crystal  space group  theory  remark  result
I4̄ ZnAl₂Se₄ (100)/F4̄3m GaP (100) interface  -  r2SCAN+rVV10  -  work of separation 0.660 J/m²; shortest distance across 2.51 Å; interface dipole 0.233 eV
R-3c Al2O3(0001) on Pbcn CaB2O4(001)  -  r2SCAN+rVV10  -  work of separation 1.00 J/m²; shortest distance across 1.80 Å; interface dipole 0.375 eV
Pbam Ca₂SnO₄ (101)/F4̄3m GaP (110) interface  -  r2SCAN+rVV10  -  work of separation 1.02 J/m²; shortest distance across 1.89 Å; interface dipole -1.57 eV
Cd₀.₅Zn₀.₅Se/Cd₀.₃₁₂₅Zn₀.₆₈₇₅Se interface grown on InP(001)  -  HSE06+SOC  -  electron barrier from the first layer into the second 0.134 eV; hole barrier from the first layer into the second -0.0628 eV; calculated first layer's gap 1.75 eV; calculated second layer's gap 1.82 eV
Im3̄m V (100)/P6̄2m Pd₂Ge (101̄0) interface  -  r2SCAN+rVV10  -  work of separation 4.13 J/m²; shortest distance across 2.48 Å; contact potential -0.971 eV
Pnnm PtGe₂ (110)/I4/mmm Sr₂TiO₄ (001) interface  -  r2SCAN+rVV10  this method failed a lab check: work of separation  work of separation 0.845 J/m²
film of P6₃mc ZnO (101̄0) on I4₁/amd GdVO₄ (110)  -  r2SCAN+rVV10 with HSE06 band edges  4f levels left out  valence offset (film less substrate) 0.852 eV; conduction offset (film less substrate) -1.09 eV
I4/mmm MoSi₂ (001)/P6₃/mmc MoS₂ (0001) Schottky contact  -  r2SCAN+rVV10 with HSE06 band edges  this method failed a lab check: a barrier's change between two metals on one substrate  electron barrier 0.639 eV; hole barrier 0.807 eV
orthorhombic Ti₂NbB₄  No. 44  r²SCAN  -  density 5.54 g/cm³; energy above competing phases 0 meV/atom; cohesive energy 6.78 eV/atom; states at Fermi level 0.26 per eV per atom
AlAs/GaSb₀.₁₈₇₅As₀.₈₁₂₅ interface grown on GaAs(001)  -  HSE06+SOC  -  electron barrier from the first layer into the second -0.0795 eV; hole barrier from the first layer into the second -0.903 eV; calculated first layer's gap 1.97 eV; calculated second layer's gap 0.989 eV
Pm-3m YAg(100) on I4/mcm CuAl2(110)  -  r2SCAN+rVV10  -  work of separation 2.72 J/m²; shortest distance across 2.90 Å; contact potential -0.960 eV
C2/c LiTa3O8(010) on F-43m BeS(100)  -  r2SCAN+rVV10 with HSE06 band edges  -  valence offset (film less substrate) -2.75 eV; conduction offset (film less substrate) -1.93 eV
I4/mmm TiAl3(112) on P3121 GeO2(10-10)  -  r2SCAN+rVV10 with HSE06 band edges  this method failed a lab check: a barrier's change between two metals on one substrate  electron barrier 1.37 eV; hole barrier 4.06 eV
Fm3̄m NdS (100)/P6₃/mmc WSe₂ (0001) Schottky contact  -  r2SCAN+rVV10 with HSE06 band edges  this method failed a lab check: a barrier's change between two metals on one substrate; 4f levels left out  electron barrier 0.360 eV; hole barrier 1.06 eV
Fm-3m Au(110) on P-3m1 La2O3(01-11), fit 4  -  r2SCAN+rVV10  -  shortest distance across 2.23 Å; interface dipole 1.57 eV
bilayer with PtTeS on top of MoO₃  -  HSE06 with r2SCAN's spin-orbit shift  unreliable, as it has next to no gap  calculated lower sheet's gap 3.04 eV; calculated upper sheet's gap 1.23 eV